Simulation summary

rSCAN gives vanadium tantalum niobium oxide (VTa2NbO8) (space group Cmmm) ((010) in-plane biaxial strain of -1%) an electronic density of states near the Fermi level (within about 0.4 eV) of 0.349 states/eV per atom, a spin polarization ratio near the Fermi energy of 41.95 % and a maximum local spin moment of 2.179 μB.
rev-vdW-DF2 gives tin platinum telluride (Sn4PtTe10) (space group P-3m1) an electronic density of states near the Fermi level (within about 0.4 eV) of 0.558 states/eV per atom.